Simulation summary

With r2SCAN+rVV10, we obtain for the (311) surface plane of cubic MgAgBi in No. 216 a surface energy γ of 0.78 J/m2.

Calculations on the (10-11) surface of GaAlAsP in R3m with r2SCAN (remark: may be polar) yield a surface energy γ of 1.09 J/m2.